{"formula": "BF3 on θ-TaN(0001) with a full NH layer in place of the next N layer", "case": "molecular adsorption, coverage 1.12 nm⁻²", "xc": "rev-vdW-DF2", "remark": "not checked against measurements; an idealized termination; a bond of the surface opens", "adsorption energy, defined as E(adsorbate/surface) − E(surface) − E(free adsorbate) [eV]": -0.74}
{"formula": "RuCp2 adsorbed on fluorinated wurtzite ZnO(10-10), with 11.9 F per nm²", "case": "molecular adsorption, coverage 0.75 nm⁻²", "xc": "rev-vdW-DF2//r2SCAN+rVV10", "remark": "not checked against measurements; the surface is metastable, as it has a lower form; a bond of the surface opens", "adsorption energy, defined as E(adsorbate/surface) − E(surface) − E(free adsorbate) [eV]": -1.13}
{"formula": "c-C5H6/TiN(100) (N/Ti-terminated)", "xc": "RPBE//rev-vdW-DF2", "remark": "the same calculation in rev-vdW-DF2 missed its lab check", "energy of adsorption (negative = exothermic) [eV]": 0.31, "formation energy relative to CH4(g) and H2(g) [eV]": 6.81}
{"formula": "clean p(2×2) Si(100) with tilted (buckled) surface dimers and adsorbed WCl5", "case": "molecular adsorption, coverage 0.85 nm⁻²", "xc": "ωB97M-V//r2SCAN+rVV10", "remark": "the same calculation in r2SCAN+rVV10 missed its lab check; at best metastable, as a reacted form is lower in r2SCAN+rVV10", "adsorption energy, defined as E(adsorbate/surface) − E(surface) − E(free adsorbate) [eV]": -3.88}
{"formula": "AlBr(CH3CH(CH2)CH3)2 adsorbed on the Al termination of γ-TiAl(110)", "xc": "optB88-vdW//rev-vdW-DF2", "remark": "the same calculation in rev-vdW-DF2 missed its lab check; some starts fell apart, so it may be short-lived", "energy of adsorption (negative = exothermic) [eV]": -1.58, "formation energy taking Al(s), HBr(g), CH4(g) and H2(g) as the reference states [eV]": 2.19}
{"formula": "Mo(NMe2)4 adsorbed on hydroxylated monoclinic HfO2(-111), with 2.3 terminal OH and 2.3 bridging OH per nm²", "case": "molecular adsorption, coverage 0.76 nm⁻²", "xc": "HSE06-D3//r2SCAN+rVV10", "remark": "not checked against measurements; not fully relaxed", "adsorption energy, defined as E(adsorbate/surface) − E(surface) − E(free adsorbate) [eV]": -1.78}
{"formula": "Al(CH3)3 on Al/Ni-terminated NiAl(110) in the presence of preadsorbed CO (8.5 × 10¹⁴ cm⁻²)", "case": "A = 0.94 nm²", "xc": "r2SCAN+rVV10//rev-vdW-DF2", "remark": "the same calculation in rev-vdW-DF2 missed its lab check on clean surfaces; it may split as it lands", "energy of adsorption (negative = exothermic) [eV]": -0.43}
{"formula": "acetylacetone (enol) adsorbed on β-Si3N4(0001) with 6.0 NH2 and 6.0 NH per nm²", "case": "coverage 0.67 per nm², intact", "xc": "rev-vdW-DF2//r2SCAN+rVV10", "remark": "not checked against measurements; at best metastable, as a reacted form is lower in r2SCAN+rVV10", "adsorption energy, defined as E(adsorbate/surface) − E(surface) − E(free adsorbate) [eV]": -0.46}
{"formula": "iPrOH adsorbed on α-cristobalite SiO2(101) with 4.9 Si-CH3 per nm²", "case": "molecular adsorption, coverage 0.61 nm⁻²", "xc": "HSE06-D3//r2SCAN+rVV10", "remark": "not checked against measurements", "adsorption energy, defined as E(adsorbate/surface) − E(surface) − E(free adsorbate) [eV]": -0.44}
{"formula": "SiCl4 adsorbed on Ge(100)-(2×1), with one SH and one H on each dimer, and every SH on the same side of the row", "case": "coverage 0.78 per nm², intact", "xc": "r2SCAN+rVV10", "remark": "not checked against measurements", "adsorption energy, defined as E(adsorbate/surface) − E(surface) − E(free adsorbate) [eV]": -0.31}
{"formula": "OH on O-precovered Mo(110) (half monolayer, threefold hollows, 2×1 periodicity)", "case": "molecular adsorption, coverage 0.89 nm⁻²", "xc": "vdW-DF2", "remark": "not checked against measurements", "adsorption energy, defined as E(adsorbate/surface) − E(surface) − E(free adsorbate) [eV]": -3.79}
{"formula": "H2S adsorbed on GaN(10-10), with one NH2 on each top Ga and one H on each top N", "case": "coverage 1.01 per nm², intact", "xc": "r2SCAN+rVV10", "remark": "not checked against measurements", "adsorption energy, defined as E(adsorbate/surface) − E(surface) − E(free adsorbate) [eV]": -0.41}
{"formula": "ZnEt2 adsorbed on bare Cu(111)", "case": "molecular adsorption, coverage 0.67 nm⁻²", "xc": "rev-vdW-DF2", "remark": "the same calculation in r2SCAN+rVV10 missed its lab check; at best metastable, as a reacted form is lower in r2SCAN+rVV10", "adsorption energy, defined as E(adsorbate/surface) − E(surface) − E(free adsorbate) [eV]": -0.83}
{"formula": "CH2CHCHCH2 on Al-terminated θ-CuAl2(001)", "xc": "rev-vdW-DF2", "remark": "this method missed its lab check", "energy of adsorption (negative = exothermic) [eV]": -1.81, "formation energy relative to CH4(g) and H2(g) [eV]": 2.96}
{"formula": "acetylacetone (enol) adsorbed on bare β-Ga2O3(010)", "case": "molecular adsorption, coverage 0.73 nm⁻²", "xc": "rev-vdW-DF2//r2SCAN+rVV10", "remark": "the surface is metastable, as it has a lower form; at best metastable, as a reacted form is lower in r2SCAN+rVV10; a bond of the surface opens", "adsorption energy, defined as E(adsorbate/surface) − E(surface) − E(free adsorbate) [eV]": -1.86}
{"formula": "aniline adsorbed on fluorinated α-Al2O3(0001), with 15.3 bridging F per nm²", "case": "molecular adsorption, coverage 0.73 nm⁻²", "xc": "ωB97M-V//r2SCAN+rVV10", "remark": "not checked against measurements", "adsorption energy, defined as E(adsorbate/surface) − E(surface) − E(free adsorbate) [eV]": -0.55}
{"formula": "TaCl5 on clean CoSi2(111) with a Si-Co-Si trilayer termination", "case": "molecular adsorption, coverage 0.91 nm⁻²", "xc": "rev-vdW-DF2", "remark": "not checked against measurements; at best metastable, as a reacted form is lower in r2SCAN+rVV10", "adsorption energy, defined as E(adsorbate/surface) − E(surface) − E(free adsorbate) [eV]": -1.25}
{"formula": "HBr adsorbed on Si0.5Ge0.5(100), with OH on each dimer's Si and H on its Ge, on alternate sides of the row", "case": "coverage 0.82 per nm², intact", "xc": "RPBE-D3//r2SCAN+rVV10", "remark": "not checked against measurements; one random arrangement of the alloy", "adsorption energy, defined as E(adsorbate/surface) − E(surface) − E(free adsorbate) [eV]": -0.42}
{"formula": "Si(OEt)4 adsorbed on Ir(111), with a quarter layer of O in fcc hollows (2×2)", "case": "coverage 0.98 per nm², intact", "xc": "vdW-DF2", "remark": "not checked against measurements; at best metastable, as a reacted form is lower in r2SCAN+rVV10", "adsorption energy, defined as E(adsorbate/surface) − E(surface) − E(free adsorbate) [eV]": -0.99}
{"formula": "H2O adsorbed on the Si-terminated (112) surface of tetragonal MoSi2", "xc": "RPBE//rev-vdW-DF2", "remark": "the same calculation in rev-vdW-DF2 missed its lab check", "energy of adsorption (negative = exothermic) [eV]": -0.13}
{"formula": "O2 adsorbed on Ru(0001) precovered with 0.6 cymene per nm²", "case": "1.59 nm² cell, cymene: p-cymene", "xc": "r2SCAN+rVV10//rev-vdW-DF2", "remark": "the same calculation in rev-vdW-DF2 missed its lab check on clean surfaces; an adsorbed state may be short-lived", "energy of adsorption (negative = exothermic) [eV]": -2.14}
{"formula": "CH4 adsorbed on a free monolayer of h-BN", "case": "coverage 0.74 per nm², intact", "xc": "RPBE-D3//r2SCAN+rVV10", "remark": "not checked against measurements", "adsorption energy, defined as E(adsorbate/surface) − E(surface) − E(free adsorbate) [eV]": -0.13}
{"formula": "adsorption structure of CF2 on bare, non-hydroxylated β-Mo2N(001)", "case": "molecular adsorption, coverage 0.69 nm⁻²", "xc": "r2SCAN+rVV10", "remark": "this method missed its lab check; the surface is metastable, as it has a lower form; at best metastable, as a reacted form is lower in r2SCAN+rVV10; a bond of the surface opens", "adsorption energy, defined as E(adsorbate/surface) − E(surface) − E(free adsorbate) [eV]": -2.81}
{"formula": "AlMe2Cl adsorbed on GaAs(110), with one OH on each top Ga and one H on each top As", "case": "molecular adsorption, coverage 0.74 nm⁻²", "xc": "RPBE-D3//r2SCAN+rVV10", "remark": "not checked against measurements; counts from the monomer, though the vapour can be largely dimers; the surface is metastable, as it has a lower form; at best metastable, as a reacted form is lower in r2SCAN+rVV10", "adsorption energy, defined as E(adsorbate/surface) − E(surface) − E(free adsorbate) [eV]": -1.67}